Calculated properties

c-Si, carbon–bismuth complex (C<sub>Si</sub>–Bi<sub>Si</sub>), M<sub>tot</sub> = 1 μ_B at q = 0, M<sub>tot</sub> = 0 μ_B at q = -1 by DFT-r2SCAN → offset ΔQ of the potential energy curve minima for charge states 0 and -1 1.21 amu^½ Å, largest shift in atomic position between the relaxed 0 and -1 charge states 0.21 angstrom
C [No. 227], magnesium at a substitutional site, M<sub>tot</sub> = 2 μ_B at q = 0, M<sub>tot</sub> = 1 μ_B at q = -1 by HISS (remark: this method missed its lab check) → acceptor ionization energy (0/-1) 2.38 eV, E<sub>c</sub> − ε(0/-1) 3.64 eV